Computed values

| Crystal | Case | Theory | Result |
|---|---|---|---|
| [Co(C₃H₂O₄)(H₂O)₄]⁺ dissolved in water | octahedral, singlet, ligand bound by 2 carboxyl O; ligand, in any protonation state: malonate | B3LYP-D4/C-PCM with no outer waters | Co-O(carboxy) bond length 1.856 Å; shortest Co–O_w bond distance 1.927 Å; largest Co–O_w bond distance 1.957 Å |
| [Co(C₃H₆NO₂)(H₂O)₄]⁺ dissolved in water | octahedral, quartet, ligand bound by 1 amine N and 1 carboxyl O; ligand, in any protonation state: β-alaninate | B3LYP-D4/C-PCM with no outer waters | Co-O(carboxy) bond length 2.035 Å; distance from the Co center to the coordinated amine nitrogen 2.110 Å; shortest Co–O_w bond distance 2.158 Å; largest Co–O_w bond distance 2.174 Å |
| aqueous [Co(C4H5NO4)(H2O)3] | octahedral, quartet, ligand bound by 1 amine N and 2 carboxyl O; ligand, in any protonation state: iminodiacetate | B3LYP-D4/C-PCM with no outer waters | Co-O(carboxy) bond length 2.066 Å; distance from the Co center to the coordinated amine nitrogen 2.159 Å; shortest Co–O_w bond distance 2.144 Å; largest Co–O_w bond distance 2.170 Å |